DFT results

When SiGe (F-43m) with Be on 1.56% of the Ge sites (3.7×10²⁰ cm⁻³) (ordered alloy, periodic array of neutral dopants, at the undoped r2SCAN lattice, no spin-orbit coupling) is calculated with TASK on r²SCAN geometries (remark: not checked against measurements), the distance of EF below the VB edge is 0.300 eV and the distance of the Fermi level below the bottom of the conduction band is 1.326 eV.

We ran r2SCAN meta-GGA on an aluminum–nitrogen divacancy (V(Al)–V(N)) in wurtzite AlN in P63mc (spin-polarized, total moment 1 μB at charge state +1 and 0 μB at charge state 0, not the lowest-energy structure but a metastable one at charge state 0) (remark: from an extrapolated curve; such barriers missed their lab check, and real ones can be far lower) and found that its classical hole capture barrier at charge 0 from the configuration coordinate diagram is 0.43 eV.

We ran DFT (PBEsol) on Cl grain-boundary diffusion in fcc Ag along the Σ5 (210)[001] symmetric tilt boundary (remark: the same calculation in r2SCAN missed its lab check) and found that its activation energy for diffusion along [001] (including any defect formation energy) is 0.58 eV and its activation energy for diffusion along [1-20] (including any defect formation energy) is 0.75 eV.

We ran r2SCAN meta-GGA on an O atom (bonded to 2 In and 2 Zn; 3.88 Å from the defect) at an O vacancy holding one H (charge -1; as H on metal; the missing O was bonded to 2 In and 2 Zn; nearest metals Zn at 1.9 Å, In at 2.1 Å, In at 2.3 Å, Zn at 2.7 Å and Zn at 3.2 Å) in amorphous In-Zn-O with In:Zn = 1:2 (remark: such values missed their lab check; a learned potential made the glass; it may ionize in a larger cell; metals trap two of the electrons, and in HSE06 such forms are almost never as stable as charge +1) and found that its C_Q (e²qQ/h) of ¹⁷O is 1.46 MHz and its asymmetry ηQ of the quadrupole coupling tensor is 0.62.